* In6PAs4Sb (Pmm2): r2SCAN+D3(BJ) (remark: doubtful: it includes the strain energy of another functional's geometry) formation energy -0.32 eV atom⁻¹
* Au8CoCu (No. 65): LDA (remark: not the ground state; doubtful) density of electronic states g(E) within roughly 0.2 eV on either side of the Fermi level 0.777 states/eV per atom
* AuBiPb (No. 156), on the lattice of AuSnBi: r2SCAN density of electronic states g(E) within roughly 0.2 eV on either side of the Fermi level 0.463 states/eV per atom, average vF 10.92 10⁵ m/s
* MgTl2Se4 (R-3m): r2SCAN+D3(BJ) formation energy -0.59 eV atom⁻¹
* InGa5P3As3 (P3m1): r2SCAN cell volume per atom 22.4 A^3/atom
* CaGeTe2 (R-3m): WC electron band mass 0.18 m_0
* CsSnH (Ama2): BLYP (remark: without LO-TO splitting) highest-frequency Γ mode without LO–TO splitting 1390 cm-1
* CdIn6Y3Zn2 (No. 12): HSEsol+SOC density of electronic states g(E) within roughly 0.4 eV on either side of the Fermi level 0.285 states/eV per atom, E_mix (ref. YZnIn2 and YCdIn2, both P4/mmm) 2.848 meV/atom
* Bi3F4Se4Y (No. 156): r2SCAN+rVV10+SOC hole effective mass mh* harmonically averaged over directions 1.277 m_0, E_mix (ref. BiSeF and YSeF, both P3m1) -25.86 meV/atom
* HfHgTi (No. 129): MS-PBEl cell volume per atom 19.8 A^3/atom
* rutile ruthenium oxide, +1% uniaxial strain along [100]: CHGNet 0.3.0 (machine-learned potential) strain energy 0.100 meV/atom, σ (uniaxial, tension positive) 0.392 GPa
* AlCdN3Si (No. 4), +1.5% biaxial strain in the (100) plane: r2SCAN wavenumber of the lowest-lying optical phonon at the Brillouin zone centre (negative if imaginary) 111.7 cm-1
* GaPd2Y (No. 194), at 9 GPa: r2SCAN density of electronic states g(E) within roughly 0.2 eV on either side of the Fermi level 0.495 states/eV per atom
* Al3InSb4 (No. 160), on the lattice of GaAl3Sb4: PET-MAD-S 1.6 (machine-learned potential) (remark: without LO-TO splitting) highest-frequency Γ mode without LO–TO splitting 335 cm-1
* Ir2MgMo (No. 123): PBEsol (remark: doubtful) phonon-limited in-plane resistivity ρab at 300 K 12.99 micro-ohm cm, ρph(300 K) along c 9.743 micro-ohm cm, λe-ph 0.597, electron MFP at 300 K 9.136 nm
* BaO6Rh2 (No. 162), on the lattice of CaRh2O6: r2SCAN (remark: without LO-TO splitting) highest-frequency Γ mode without LO–TO splitting 724 cm-1
* 1T-ZrTe2 (P-3m1), +2% uniaxial strain along [11-20]: LDA density of electronic states g(E) within roughly 0.2 eV on either side of the Fermi level 0.310 states/eV per atom, average vF 4.210 10⁵ m/s, strain energy 2.535 meV/atom, σ (uniaxial, tension positive) 1.404 GPa
* As3PSi2Sr2 (No. 5): PBEsol formation energy -0.64 eV atom⁻¹
* CsKNa3H5 (Cm): r2SCAN hole effective mass mh* harmonically averaged over directions 1.394 m_0, maximum phonon frequency at Γ (simulation cell) 864.9 cm-1
* CdS2Sn (No. 123): LAK calculated band gap 0.00 eV
* Br2ClF6K3 (No. 12): LDA cell volume per atom 21.6 A^3/atom
* Ac2Lu2STe5 (No. 8): r2SCAN a 13.96 Å, b 4.307 Å, c 10.98 Å, ρ_calc 7.418 g cm⁻³, mean distance to the closest neighbouring atom 2.998 Å, angle β between the conventional lattice vectors a and c 91.72 °
* HfN3TaZr (No. 15): r2SCAN+rVV10 cell volume per atom 11.3 A^3/atom
* SeTe2Zn3 (No. 44): PET-OMAD-S+D3(BJ) (machine-learned potential) (remark: without LO-TO splitting) highest-frequency Γ mode without LO–TO splitting 228 cm-1
* MgNiO2 (No. 123): HSE06 calculated band gap 3.11 eV
* Cu3Au-type Pt3Ti: optB88-vdW (remark: without LO-TO splitting) highest-frequency Γ mode without LO–TO splitting 165 cm-1
* AsGa4NP2 (No. 121): PET-OMAD-S+D3(BJ) (machine-learned potential) wavenumber of the lowest-lying optical phonon at the Brillouin zone centre (negative if imaginary) 90.36 cm-1
* S2Se4Zr3 (No. 164): HISS calculated band gap 1.26 eV
* Al2RuTi3 (No. 123): vdW-DF-cx density of electronic states g(E) within roughly 0.4 eV on either side of the Fermi level 0.949 states/eV per atom
* Al2Cu2S3Se (No. 5), +2% uniaxial strain along [010], other dimensions held: SOGGA calculated Eg^dir 1.410 eV
* Hg2MgS3 (No. 156): TASK hole effective mass mh* harmonically averaged over directions 0.357 m_0
* InTi4 (No. 71): PBEsol cell volume per atom 17.5 A^3/atom